{"formula": "a-SiO2 with a surface OH coverage of 4.1 per nm²", "case": "reaction [C4H9O3P]H* + Ru(EtCp)(dmpd) → [C4H9O3P]Ru(EtCp)* + Hdmpd (Ru(EtCp)(dmpd) = (2,4-dimethylpentadienyl)(ethylcyclopentadienyl)ruthenium) at a full inhibitor layer of butylphosphonic acid (bound by BuPO3H2 + OH* → PC4H10O3* + H2O; 3.4 per nm²), 1.45 nm² cell, gas at 10 Pa", "xc": "transition-state theory on ωB97M-V//r2SCAN+rVV10", "remark": "not checked against measurements; one patch of a glass that a learned potential made; the separated products may be too high; the slab has a lower form; with estimated vibrations", "log10 of the rate constant of desorption of the gaseous product in s⁻¹ (250 °C)": 5.8}
{"formula": "bare Ru(0001)", "case": "reaction [C5H6O2]H* + Hf(NEtMe)4 → [C5H6O2]Hf(NEtMe)3* + HNEtMe (Hf(NEtMe)4 = tetrakis(ethylmethylamido)hafnium) at a full inhibitor layer of acetylacetone (enol) (bound by Hacac → C5H7O2* + ½ H2; 2.5 per nm²), 1.57 nm² cell, gas at 10 Pa", "xc": "transition-state theory on rev-vdW-DF2//r2SCAN+rVV10", "remark": "not checked against measurements; with estimated vibrations", "log10 of the rate constant of desorption of the gaseous product in s⁻¹ (250 °C)": 12.7}
{"formula": "amorphous WO3 with 4.1 OH per nm² (a model of tungsten's native oxide), carrying the product of O-H* + RuCpEt(CO)2 → O-Ru(C5H5)(CO)2* + C2H6", "case": "reaction Ru(C5H5)(CO)2* + H2 → RuH(C5H5)(CO)2* + H* (with that H on an atom that held the fragment, and then RuC7H6O2 leaves to the gas), 1.46 nm² cell, gas at 10 Pa", "xc": "transition-state theory on r2SCAN+rVV10", "remark": "not checked against measurements; one patch of a glass that a learned potential made; the precursor's own reaction is doubtful", "log10 of the rate constant of desorption of the gaseous product in s⁻¹ (250 °C)": 10.6, "log10 of the reaction probability per collision (250 °C)": -12.3}
{"formula": "a-HfO2 with a surface OH coverage of 6.7 per nm²", "case": "reaction OH* + Hhfac → hfac* + H2O (Hhfac = hexafluoroacetylacetone (enol)), 1.19 nm² cell, gas at 10 Pa", "xc": "transition-state theory on HSE06-D3(BJ)//r2SCAN+rVV10", "remark": "not checked against measurements; one patch of a glass that a learned potential made; other bonds change too", "log10 of the rate constant of desorption of the gaseous product in s⁻¹ (250 °C)": 0.2}
{"formula": "OH- and H-passivated Si(100)-(2×1) with one of each on every dimer and the OH groups lined up on a single side of the row", "case": "reaction Si-H* + MoCl5 → Si-Cl* + MoHCl4 at a full inhibitor layer of (dimethylamino)trimethylsilane (bound by SiMe3(NMe2) + H* → SiC3H9* + C2H7N; 3.4 per nm²), less one molecule per cell,, 1.18 nm² cell, gas at 10 Pa", "xc": "transition-state theory on optB88-vdW//r2SCAN+rVV10", "remark": "not checked against measurements; with estimated vibrations", "log10 of the rate constant of desorption of the gaseous product in s⁻¹ (400 °C)": 12.8}
{"formula": "β-Si3N4(0001) with 6.0 Cl and 6.0 NH per nm²", "case": "reaction Cl* + Hf(NMe2)4 → NMe2* + HfCl(NMe2)3 (Hf(NMe2)4 = tetrakis(dimethylamido)hafnium), 1.50 nm² cell, gas at 10 Pa", "xc": "transition-state theory on HSE06-D3(BJ)//r2SCAN+rVV10", "remark": "not checked against measurements", "log10 of the rate constant of desorption of the gaseous product in s⁻¹ (250 °C)": 12.4}
{"formula": "2×1-reconstructed Ge(100) with both atoms of each dimer terminated by one H apiece", "case": "reaction Ge-H* + Si2H6 → Ge-SiH2(SiH3)* + H2, 1.28 nm² cell, gas at 10 Pa", "xc": "transition-state theory on rev-vdW-DF2//r2SCAN+rVV10", "remark": "not checked against measurements; other bonds change too", "log10 of the rate constant of desorption of the gaseous product in s⁻¹ (250 °C)": 12.9}
{"formula": "a-TiO2 with a surface OH coverage of 4.1 per nm²", "case": "reaction O-H* + TiCl4 → O-TiCl3* + HCl at a full inhibitor layer of acetylacetone (enol) (bound by Hacac + OH* → C5H7O2* + H2O; 2.0 per nm²), less one molecule per cell,, 1.46 nm² cell, gas at 10 Pa", "xc": "transition-state theory on r2SCAN+rVV10", "remark": "not checked against measurements; one patch of a glass that a learned potential made; with estimated vibrations", "log10 of the rate constant of desorption of the gaseous product in s⁻¹ (250 °C)": 12.5, "log10 of the reaction probability per collision (250 °C)": -0.7}
{"formula": "hydroxylated monoclinic ZrO2(-111) facet bearing 4.5 bridging OH groups per square nanometer", "case": "reaction [C4H10O3P]H* + Ru(EtCp)2 → [C4H10O3P]Ru(EtCp)* + EtCpH (Ru(EtCp)2 = bis(ethylcyclopentadienyl)ruthenium) at a full inhibitor layer of butylphosphonic acid (bound by BuPO3H2 + OH* → PC4H10O3* + H2O; 4.5 per nm²), 1.33 nm² cell, gas at 10 Pa", "xc": "transition-state theory on optB88-vdW//r2SCAN+rVV10", "remark": "not checked against measurements; the reference layer relaxed to a lower form; with estimated vibrations", "log10 of the rate constant of desorption of the gaseous product in s⁻¹ (250 °C)": 7.0}
{"formula": "Cu2O(100) with 5.6 μ-OH/nm² (a copper native-oxide model) bearing the O-WCl4* product of O-H* + WCl5 → O-WCl4* + HCl", "case": "reaction WCl4* + H2 → WHCl3* + HCl, 1.43 nm² cell, gas at 10 Pa", "xc": "transition-state theory on r2SCAN+rVV10", "remark": "not checked against measurements", "log10 of the rate constant of desorption of the gaseous product in s⁻¹ (250 °C)": 11.1, "log10 of the reaction probability per collision (250 °C)": -12.1}
{"formula": "pristine Cu(111)", "case": "reaction C3H7O* + H2O → iPrOH + OH* at a full inhibitor layer of isopropanol (bound by iPrOH → C3H7O* + ½ H2; 3.4 per nm²), 1.48 nm² cell, gas at 10 Pa", "xc": "transition-state theory on r2SCAN+rVV10", "remark": "this method missed its lab check on layers' densities and losses", "log10 of the rate constant of desorption of the gaseous product in s⁻¹ (250 °C)": 9.7, "log10 of the reaction probability per collision (250 °C)": -3.4}
{"formula": "amorphous Al2O3 with 7.2 OH per nm²", "case": "reaction O-H* + InCp → O-In* + CpH (InCp = (cyclopentadienyl)indium) at a full inhibitor layer of (dimethylamino)trimethylsilane (bound by SiMe3(NMe2) + H* → SiC3H9* + C2H7N; 2.7 per nm²), less one molecule per cell,, 1.11 nm² cell, gas at 10 Pa", "xc": "transition-state theory on r2SCAN+rVV10", "remark": "not checked against measurements; one patch of a glass that a learned potential made; the slab has a lower form; with estimated vibrations", "log10 of the rate constant of desorption of the gaseous product in s⁻¹ (250 °C)": 11.6, "log10 of the reaction probability per collision (250 °C)": -3.3}
{"formula": "pristine W(110)", "case": "reaction C4H7O* + H2O → C4H8O + OH* at a full inhibitor layer of butanoic acid (bound by nPrCOOH → C4H7O* + O* + ½ H2; 4.0 per nm²), 1.48 nm² cell, gas at 10 Pa", "xc": "transition-state theory on r2SCAN+rVV10", "remark": "this method missed its lab check on layers' densities and losses", "log10 of the rate constant of desorption of the gaseous product in s⁻¹ (250 °C)": -0.2, "log10 of the reaction probability per collision (250 °C)": -6.7}